DFT results

Task: estimate the r²SCAN result for NaCr2O4 (space group C2/m, monoclinic).
Answer: net moment 0.71 μB/atom

Task: estimate the r²SCAN result for TlGd3O6 (space group C2/m, monoclinic).
Answer: net moment 0.00 μB/atom